DFT results

1. a-MgAl$_{2}$O$_{4}$, one Kr atom, most stable site in a single supercell, center 0.26 Å from the nearest unperturbed host atom, shortest guest–host distance d(Kr–Mg) = 2.60 Å: r2SCAN on r2SCAN+rVV10 geometries (remark: not checked against measurements; a learned potential made the glass; bonds of the glass change) gas insertion energy E$_{ins}$ (w.r.t. the free gas, negative for binding) 3.09 eV